Calculated properties

Crystal & Space group & System & Method & Average volume per atom [Å^3/atom] \\
\hline
Fe₆GaBi & P6̄m2 & collinear AFM, moments changing sign from one (0001) plane to the next & r2SCAN & 13.9 \\